Calculated properties

## BaCd2P2 (P-3m1), +0.8% biaxial strain in the (0001) plane
GGA-PBE results
remark: doubtful
average ε∞: 13.05
zero-frequency electronic refractive index (directional average): 3.612

## wurtzite BeO (P63mc)
DFT-LDA results
average ε∞: 3.098
zero-frequency electronic refractive index (directional average): 1.760
birefringence (ne − no): 0.017
observed: electronic permittivity = 2.93 (infrared Lorentz oscillator parameter), refractive index = 1.719 (hexagonal, 293 K), size of the birefringence = 0.015 (bromellite, at 589 nm)

## Cu3TeS3Cl (R3m), -2.4% biaxial strain in the (10-10) plane
GGA-PBE results
remark: doubtful
average ε∞: 10.48
zero-frequency electronic refractive index (directional average): 3.238

## zinc-blende BP (F-43m)
GGA-PBEsol results
average ε∞: 9.339
zero-frequency electronic refractive index (directional average): 3.056
birefringence (ne − no): 0.000
observed: electronic permittivity = 7.8 (300 K), refractive index = 3.32 (at 488 nm, 298 K, Brewster angle)

## rhombohedral Al4GaSb5 (R3m)
r2SCAN+D3(BJ) results
remark: doubtful
average ε∞: 10.93
zero-frequency electronic refractive index (directional average): 3.306

## orthorhombic GeO4Sn (Cmmm)
GGA-PBE results
remark: doubtful
average ε∞: 4.915
zero-frequency electronic refractive index (directional average): 2.217

## AlBN2 (P3m1), -2.4% biaxial strain in the (0001) plane, other dimensions held
GGA-PBE results
average ε∞: 4.879

## wurtzite AlN (P63mc), -2.4% uniaxial strain along [11-20]
GGA-PBE results
average ε∞: 4.510
observed: unstrained AlN (P63mc): electronic permittivity = 4.6

## orthorhombic Ge2O8SiSn (Pmmm), biaxial ε∥ = +1.5%, (001) plane
GGA-PBE results
remark: doubtful
average ε∞: 4.589
zero-frequency electronic refractive index (directional average): 2.142

## zinc-blende AlP
GGA-PBE results
average ε∞: 8.146
zero-frequency electronic refractive index (directional average): 2.854
birefringence (ne − no): 0.000
observed: electronic permittivity = 7.4 (cubic), refractive index = 3.027 (zincblende, 300 K)

## tetragonal AlAs2Ga2P (I-4m2), biaxial ε∥ = -3.6%, (100) plane
GGA-PBEsol results
remark: doubtful
average ε∞: 11.06
zero-frequency electronic refractive index (directional average): 3.325

## orthorhombic MgO4Zn3 (Amm2), -3.6% uniaxial deformation along [010], cell otherwise fixed
GGA-PBEsol results
remark: doubtful
average ε∞: 4.475
zero-frequency electronic refractive index (directional average): 2.115